Computed values

CdGeAsSb in Cc, no. 9 (under biaxial strain of +2% in the (100) plane) was studied in PET-OMat-S (machine-learned potential), where its lowest optical phonon at the zone centre (negative if imaginary) equals 38.59 cm⁻¹.